Li4CuAlGe2 (space group I-42d, tetragonal) by DFT (PBE) → formation enthalpy -0.3 eV per atom